Calculated properties

[WC] TiTa in Pm-3m (remark: doubtful: it includes the strain energy of another functional's geometry): energy relative to the P-6m2 phase = -51.09 meV atom⁻¹
[LDA] BN in F-43m: energy relative to the P-6m2 phase = -63.47 meV atom⁻¹, arithmetic mean of the Voigt and Reuss shear moduli = 405.2 GPa, E_Hill = 905.3 GPa, VRH Poisson's ratio = 0.117, Vickers hardness (empirical model) = 61.19 GPa; vs expt.: shear modulus = 405 GPa (cubic, polycrystal, 298 K), Young's modulus = 890 GPa (cubic, polycrystal, sintered single-phase compact), Poisson's ratio = 0.15 (cubic), Knoop hardness = 47 GPa (cubic, HK0.1)